Ni$_{3}$PdSi$_{4}$ [Pm, No. 6], point defect In$_{\mathrm{Si}}$ (site 4 of 4), In doping level: 25% by DFT (r2SCAN) → D(E) averaged from about 0.4 eV below to about 0.4 eV above E$_{F}$ 0.277 states/eV per atom
Cs$_{2}$HgF$_{4}$ [I4/mmm, No. 139], point defect O$_{\mathrm{F}}$ (next to 1 Hg), at a (001) biaxial strain of -1.5% (ordered structure's axes), site fraction 1/20 by DFT-LDA → lattice parameter along the a axis 4.469 Å, c-axis lattice parameter 14.13 Å, mean dopant–nearest-neighbour distance 1.991 Å, atomic volume change ΔΩ/Ω$_{0}$ -0.617 %
Sn4As3P [Pm-3m], neutral As-on-Sn antisite (next to 6 As), 32-atom cell, from the pure elements by PET-OMat-S (machine-learned potential) → E$_{f}$ 0.36 eV
WAl12 [Im-3] by DFT (PBEsol) → D(E) averaged from about 0.4 eV below to about 0.4 eV above E$_{F}$ 0.334 states/eV per atom
ordered GaP$_{0.8}$As$_{0.2}$ [R3m, No. 160], (11$\bar{2}$0) surface plane, 7.9 Å thin film by DFT (PBE) → γ$_{surf}$ 0.68 J/m2
ordered Ge$_{0.75}$Si$_{0.25}$O$_{2}$ [Cmmm, No. 65], point defect Bi$_{\mathrm{Ge}}$ (site 1 of 2), 1 in every 6 substituted by hybrid DFT (HSE06) (remark: doubtful) → computed maximum gap around the Fermi energy 1.346 eV, net spin magnetic moment per cell 0.000 μB, highest spin magnetic moment among all atomic sites 0.000 μB
Mg$_{3}$Cd$_{5}$Zn$_{2}$S$_{6}$Se$_{4}$ [P1, No. 1] by DFT (PBEsol) → hole effective mass (harmonic mean over directions) 0.650 m0, mixing enthalpy with respect to Imm2 Cd$_{4}$ZnS$_{3}$Se$_{2}$ and Imm2 Mg$_{4}$ZnS$_{3}$Se$_{2}$ -2.276 meV/atom
TaW [Cmmm] by DFT (PBE) → D(E) averaged from about 0.2 eV below to about 0.2 eV above E$_{F}$ 0.769 states/eV per atom, average Fermi velocity 6.219 10⁵ m/s